DFT results

* a-InGaZnO4 (cooling rate 270 K/ps), Zn atom (bonded to 4 O; 3.56 Å from the defect) at an O vacancy (charge +2; the missing O was bonded to 1 In, 1 Ga and 1 Zn; nearest metals In at 2.6 Å, Zn at 2.7 Å, Zn at 2.8 Å, Ga at 2.9 Å and In at 3.1 Å): HSE06 on r2SCAN geometries (remark: such values missed their lab check; a learned potential made the glass; includes a lasting rearrangement of the glass) ⁶⁷Zn quadrupole coupling C_Q (eQV_zz/h) -20.5 MHz
* H-terminated Si(110) (one H per top-layer Si atom), surface Si atom (bonded to 3 Si, and to C of the adsorbate; level with the adsorbate-free surface's top heavy atom) beside reacted CF2 (turned into CHF2 (with H from the slab, on Si)), surface concentration Γ = 0.80 nm⁻²: r2SCAN+rVV10 (remark: other products may be lower) shortest Si–Si bond 2.34 angstrom, Si-Si bond length (max) 2.35 angstrom, Si–C(ads) bond length 1.96 angstrom
* gas-phase reaction AlCl2(dmae) → AlCl2 + dmae, dmae: 2-dimethylaminoethoxo: ωB97M(2)//PBE0-D3(BJ) (remark: not checked against measurements) bond-breaking enthalpy at 298 K 603.2 kJ mol⁻¹
* amorphous In-Ga-Zn-O (In:Ga:Zn = 1:1:4), O atom (bonded to 2 In and 2 Zn; 3.22 Å from the defect) at an O vacancy holding one H (charge -1; as H on metal; the missing O was bonded to 1 Ga and 2 Zn; nearest metals Zn at 1.6 Å, Zn at 1.7 Å, Zn at 2.1 Å, Zn at 2.2 Å and Zn at 3.3 Å): DFT (r2SCAN) (remark: not checked against measurements; a learned potential made the glass; it may ionize in a larger cell; metals trap two of the electrons, and in HSE06 such forms are almost never as stable as charge +1; includes a lasting rearrangement of the glass; without the cell's charged background, about 0.2 eV higher per unit of positive charge; with the core hole its sign may differ) O 1s XPS binding energy shift (initial-state approximation) referenced to the mean of all O sites in the defect-free film -0.13 eV, initial-state chemical shift of the O 1s XPS binding energy from the same atom's defect-free value -0.06 eV
* rock-salt ZrN (Fm-3m, no. 225), Sc_Zr center: DFT (PBEsol) (remark: not checked against measurements) change in defect formation energy at -1.5% volumetric strain under hydrostatic deformation -36 meV, change in defect formation energy at +1.5% volumetric strain under hydrostatic deformation 32 meV, E_f(ε) − E_f(0) for biaxial strain ε = -2% in the (001) plane -96 meV, E_f(ε) − E_f(0) for biaxial strain ε = +2% in the (001) plane 52 meV, ΔE^f (σ ∥ [100], ε = -1%) -19 meV, ΔE^f (σ ∥ [100], ε = +1%) 13 meV
* wurtzite AlN (P63mc), vacancy of Al next to interstitial H, charge +1, spin 3/2, about Cs symmetry: hybrid DFT (HSE06) (remark: a state with opposed spins is lower; the ground state is unsure) total spin population on the Al atoms 0.03 electrons, total spin population on the H atoms 0.05 electrons, total spin population on the N atoms 2.93 electrons
* cubic BN, Ta_B center, in the q = +2 charge state: DFT (r2SCAN) distance of the tantalum atom from its nominal lattice position 0.01 angstrom
* TaSi2 (P6222, no. 180), Nb substituting for Ta at the (0001) stacking fault, fault vector 1/6[2-1-10]: DFT (r2SCAN) niobium Bader net charge at the nearest site to the fault plane 0.89 e, nearest-neighbor distance of Nb on the site nearest the fault plane 2.635 angstrom, Bader charge of Nb far from the fault 0.90 e, dNN(Nb) far from the fault 2.604 angstrom, defect relaxation volume away from the fault, in the bulk-like region 0.4 Å3
* Cu segregated at the Σ3 (111)[1-10] symmetric tilt grain boundary in fcc Ir, solute concentration at the boundary of 1 atom/0.77 nm²: RPBE (remark: the same calculation in r2SCAN missed its lab check) ΔE_seg for the most stable segregation site, bulk Ir substitutional reference (negative = attractive) -0.20 eV
* fluorinated α-Al2O3(0001) with 10.2 F/nm², reaction Al* + 3 F* + 2 SiBr4(g) → Al vacancy + AlFBr2(g) + 2 SiFBr3(g) at a top Al atom (originally bonded to 3 F and 3 O), after surface restructuring, in a cell of 1.37 nm²: RPBE//r2SCAN+rVV10 (remark: r2SCAN+rVV10 missed its lab check on which materials etch; the starting site has a lower form; the surface has many rebuilt forms, and lower ones may exist) overall reaction energy, normalized per atom removed 2.32 eV
* densified amorphous SiO2, one NH3 molecule, at one cell's lowest site, centred 2.89 Å from the nearest atom of the undisturbed glass, closest contact H to O 2.24 Å, at rest: r2SCAN+rVV10 (remark: the glass is a bond-switching model) 7th highest harmonic frequency from the guest-only partial Hessian 340 cm-1, 8th highest harmonic frequency from the guest-only partial Hessian 320 cm-1, 9th highest harmonic frequency from the guest-only partial Hessian 200 cm-1, 10th highest harmonic frequency from the guest-only partial Hessian 140 cm-1, 11th highest harmonic frequency from the guest-only partial Hessian 120 cm-1
* reaction H2SO4 + Si(OH)2(OSiH3)2 → Si(OH)2(OSiH3)(OS(O)2(OH)) + SiH3(OH) in aqueous solution, 1 M undissociated species in pure water, implicit solvent only: PBE0-D3(BJ)/SMD//B3LYP-D4 (remark: checked against only a few measurements) free energy of reaction ΔGr (T = 25 °C) 22.1 kJ mol⁻¹
* diffusion of subsurface O toward the Cu(110) surface, O_sub → O_ads at 1.8 atoms nm⁻², minimum-energy sites, subsurface site taken within the first 2.15 Å: BEEF-vdW + harmonic transition-state theory on rescaled rev-vdW-DF2 geometries and vibrations log10 of the rate coefficient in 1/s at 200 °C 9.3, log10 of the rate coefficient in 1/s at 300 °C 9.9, log10 of the rate coefficient in 1/s at 400 °C 10.4
* non-crystalline Ga-Zn oxide of metal composition Ga:Zn = 1:2, O atom (bonded to 1 Ga and 2 Zn at 1.79 to 1.97 Å), defect-free, melt-quenched sample 2: DFT (r2SCAN) (remark: such values missed their lab check; a learned potential made the glass) electric quadrupole coupling constant C_Q of the O-17 nucleus 4.08 MHz, EFG asymmetry parameter η 0.45
* reaction Co(CH2CHCH2)(CO)3(g) + 2/3 Si3H8(g) → CoSi2(s) + CH3CHCH2(g) + 3 CO(g) + 13/6 H2(g): ωB97M-V with measured sublimation enthalpies and rev-vdW-DF2's formation energy of the solid (remark: this method missed its lab check) ΔH_298K for the reaction -2.36 eV
* OH-terminated amorphous TiO2 (4.1 OH nm⁻²), reaction Ru(tmm)(CO)3 → Ru(tmm)(CO)2* + CO (Ru(tmm)(CO)3 = tricarbonyl(trimethylenemethane)ruthenium) at a full inhibitor layer of trimethoxy(propyl)silane (bound by Si(nPr)(OMe)3 + H* → SiC5H13O2* + CH4O; 2.0 per nm²), 1.46 nm² of surface per supercell: rev-vdW-DF2//r2SCAN+rVV10 (remark: not checked against measurements; one patch of a glass that a learned potential made) saddle-point energy relative to the isolated reactants 1.35 eV, activation barrier from the adsorbed state 1.94 eV, ETS(inhibited) − ETS(uninhibited), each at its best site 0.30 eV, energy change of reaction from isolated reactants to adsorbed products 0.93 eV, reaction energy between isolated reactants and isolated products 1.12 eV